Calculated properties

Zn3P2O8 (C2/c, no. 15), +2.4% [010] uniaxial strain, lateral dimensions fixed | PBE (remark: doubtful) | hole mass (harmonic mean over directions): 3.467 m_e
W2Mo2SeTe7 (Pm, no. 6) | GLLB-SC (remark: doubtful) | hole mass (harmonic mean over directions): 0.633 m_e
cadmium chloride (R-3m, no. 166) | PBE (remark: doubtful) | hole mass (harmonic mean over directions): 1.311 m_e
ZrSn2S6 (C2/m, no. 12), (001) biaxial strain, ε∥ = -2.25%, ε⊥ = 0 | rev-vdW-DF2 | hole mass (harmonic mean over directions): 0.919 m_e | energy relative to the unstrained cell: 11.94 meV/atom | mean in-plane stress, positive in tension: -3.679 GPa
SnCO4 (I-4, no. 82) | r2SCAN (remark: doubtful) | hole mass (harmonic mean over directions): 3.027 m_e
SnSi7C8 (Cm, no. 8), +1.5% [001]/[010] shear strain | LDA | hole mass (harmonic mean over directions): 0.719 m_e | energy relative to the unstrained cell: 1.366 meV/atom | shear stress: 2.736 GPa
Ca2GeO4 (Pbam) | r2SCAN | hole mass (harmonic mean over directions): 1.960 m_e
AlB5N6 (P-62m, no. 189), uniaxial [1-100] strain of +3% | r2SCAN (remark: doubtful) | hole mass (harmonic mean over directions): 1.165 m_e
MgCdZn2O4 (Cm, no. 8), ε_biax = +1% in the (001) plane | PBE | hole mass (harmonic mean over directions): 0.582 m_e | energy relative to the unstrained cell: 0.939 meV/atom | mean in-plane stress, positive in tension: 1.402 GPa
B4PN3 (P-43m, no. 215) | WC | hole mass (harmonic mean over directions): 0.419 m_e
silver dithionate (P21/m, no. 11) | PBE+D3(BJ) | hole mass (harmonic mean over directions): 2.345 m_e
orthorhombic chromium vanadate (Cmcm, no. 63), -1.5% [001] uniaxial strain, lateral dimensions fixed | SCAN (remark: doubtful) | hole mass (harmonic mean over directions): 2.049 m_e